Simulation summary

hexagonal GaN, (10-10) plane strained biaxially by -2%; PET-OMat-S (machine-learned potential); strain energy: 11.25 meV atom⁻¹; mean biaxial stress (tension positive): -7.734 GPa